Zr2Ti2GeSi in P4mm | DFT (r2SCAN) | L* (CIELAB colour) 76 | CIELAB a* 1 | CIE 1976 b* coordinate 1 | C*$_{ab}$ 1